Ru(0001) (clean surface), reaction Ta(NtBu)(NMe2)3 → Ta(NtBu)(NMe2)2* + NMe2* (Ta(NtBu)(NMe2)3 = (tert-butylimido)tris(dimethylamido)tantalum) at a full inhibitor layer of butanethiol (bound by BuSH → C4H9S* + ½ H2; 5.7 per nm²), less one molecule per cell,, cell footprint 1.57 nm²
functional: optB88-vdW//r²SCAN+rVV10
remark: not checked against measurements; a structure isn't fully relaxed; from a constrained structure, not a true saddle
ΔE$_{TS}$ (vs. separated reactants): 4.39 eV
surface reaction barrier starting from the adsorbed state: 5.42 eV
ΔE$_{TS}$ = E$_{TS}$(with inhibitor) − E$_{TS}$(without inhibitor), best site on each surface: 7.33 eV

a-InGaZnO$_{4}$ with a surface OH coverage of 6.9 per nm², reaction Hf(OtBu)4 → Hf(OtBu)3* + OtBu* (with one of the surface's OH pulled off it and onto the Hf in the product's settled form; Hf(OtBu)4 = tetrakis(tert-butoxo)hafnium), cell footprint 2.33 nm²
functional: r²SCAN+rVV10
remark: this method missed its lab check on barriers; a lower path may exist; one patch of a glass that a learned potential made; the slab has a lower form
ΔE$_{TS}$ (vs. separated reactants): -1.19 eV

amorphous Al2O3 with 7.2 F per nm², reaction F* + MoCl5 → Cl* + MoFCl4, 1.11 nm² cell
functional: optB88-vdW//r²SCAN+rVV10
remark: r2SCAN+rVV10 missed its lab check on barriers; one patch of a glass that a learned potential made; other bonds change too; the slab has a lower form
ΔE$_{TS}$ (vs. separated reactants): -1.28 eV

amorphous WO$_{3}$ with 4.1 OH/nm² (model of the native oxide on W), reaction O-[C5H13O2Si]* + MoO2Cl2 → O-MoOCl2(O[C5H13O2Si])* at a full inhibitor layer of trimethoxy(propyl)silane (bound by Si(nPr)(OMe)3 + H* → SiC5H13O2* + CH4O; 2.0 per nm²), less one molecule per cell,, cell footprint 1.46 nm²
functional: rev-vdW-DF2//r²SCAN+rVV10
remark: not checked against measurements; from a constrained structure, not a true saddle; one patch of a glass that a learned potential made
ΔE$_{TS}$ (vs. separated reactants): 1.06 eV
surface reaction barrier starting from the adsorbed state: 1.79 eV

clean (110) surface of NiAl, reaction Ru(EtCp)2 → C14H17Ru* + H* (by C-H scission; Ru(EtCp)2 = bis(ethylcyclopentadienyl)ruthenium) at a full inhibitor layer of aniline (bound by aniline → C6H6N* + ½ H2; 4.3 per nm²), cell footprint 0.92 nm²
functional: r²SCAN+rVV10
remark: not checked against measurements; from a constrained structure, not a true saddle
ΔE$_{TS}$ (vs. separated reactants): 3.17 eV
surface reaction barrier starting from the adsorbed state: 3.93 eV
ΔE$_{TS}$ = E$_{TS}$(with inhibitor) − E$_{TS}$(without inhibitor), best site on each surface: 3.33 eV

W(110) (clean surface), reaction [C4H9S]* + ZrCp(NMe2)3 → NMe2* + [C4H9S]Zr(C5H5)(NMe2)2 (ZrCp(NMe2)3 = (cyclopentadienyl)tris(dimethylamido)zirconium) at a full inhibitor layer of butanethiol (bound by BuSH → C4H9S* + ½ H2; 6.1 per nm²), less one molecule per cell,, cell footprint 1.48 nm²
functional: optB88-vdW//r²SCAN+rVV10
remark: not checked against measurements; from a constrained structure, not a true saddle; the reference layer relaxed to a lower form
ΔE$_{TS}$ (vs. separated reactants): 5.94 eV
surface reaction barrier starting from the adsorbed state: 6.78 eV

Cu(111) (clean surface), reaction Co(CO)3(NO) → Co(CO)2(NO)* + CO* at a full inhibitor layer of aniline (bound by aniline → C6H6N* + ½ H2; 5.4 per nm²), less one molecule per cell,, cell footprint 1.48 nm²
functional: r²SCAN+rVV10
remark: not checked against measurements; the top may be a constrained point on the way into the layer
ΔE$_{TS}$ (vs. separated reactants): 0.95 eV
surface reaction barrier starting from the adsorbed state: 1.21 eV
ΔE$_{TS}$ = E$_{TS}$(with inhibitor) − E$_{TS}$(without inhibitor), best site on each surface: 1.85 eV

clean (100) surface of TiN, reaction [C6H6N]* + ZrCp(NMe2)3 → NMe2* + [C6H6N]Zr(C5H5)(NMe2)2 (ZrCp(NMe2)3 = (cyclopentadienyl)tris(dimethylamido)zirconium) at a full inhibitor layer of aniline (bound by aniline → C6H6N* + ½ H2; 4.5 per nm²), cell footprint 1.78 nm²
functional: r²SCAN+rVV10
remark: not checked against measurements; from a constrained structure, not a true saddle
ΔE$_{TS}$ (vs. separated reactants): 4.82 eV